According to r²SCAN+rVV10, SrBa2I6 (space group P-62m, no. 189) has a single-axis rms displacement u_rms (Ba, 298 K) of 0.132 Å, a single-axis rms displacement u_rms (Sr, 298 K) of 0.153 Å and a single-axis rms displacement u_rms (I, 298 K) of 0.141 Å.
According to r²SCAN, IrNd2K2O7 (space group R-3c, no. 167) has a single-axis rms displacement u_rms (K, 298 K) of 0.116 Å, a single-axis rms displacement u_rms (Nd, 298 K) of 0.077 Å, a single-axis rms displacement u_rms (Ir, 298 K) of 0.067 Å and a single-axis rms displacement u_rms (O, 298 K) of 0.102 Å.
At the r²SCAN level, ordered Ge0.5Si0.5 (space group Pmma, no. 51) shows a single-axis rms displacement u_rms (Ge, 298 K) of 0.080 Å and a single-axis rms displacement u_rms (Si, 298 K) of 0.080 Å.
According to r²SCAN, InScAg2O4 (space group P-3m1, no. 164) has a single-axis rms displacement u_rms (Ag, 298 K) of 0.115 Å, a single-axis rms displacement u_rms (Sc, 298 K) of 0.076 Å, a single-axis rms displacement u_rms (In, 298 K) of 0.074 Å and a single-axis rms displacement u_rms (O, 298 K) of 0.081 Å.
According to r²SCAN, PdRb2F6 (space group Fm-3m, no. 225) has a single-axis rms displacement u_rms (Rb, 298 K) of 0.149 Å, a single-axis rms displacement u_rms (Pd, 298 K) of 0.123 Å and a single-axis rms displacement u_rms (F, 298 K) of 0.164 Å.
At the r²SCAN level, wurtzite BAs (space group P63mc) shows a single-axis rms displacement u_rms (B, 298 K) of 0.064 Å and a single-axis rms displacement u_rms (As, 298 K) of 0.053 Å.
According to r²SCAN, Cr2Sr5N6 (space group C2/c, no. 15) has a single-axis rms displacement u_rms (Sr, 298 K) of 0.098 Å, a single-axis rms displacement u_rms (Cr, 298 K) of 0.071 Å and a single-axis rms displacement u_rms (N, 298 K) of 0.097 Å.
According to r²SCAN, Cu8O7 (space group Cm) has a single-axis rms displacement u_rms (Cu, 298 K) of 0.101 Å and a single-axis rms displacement u_rms (O, 298 K) of 0.103 Å.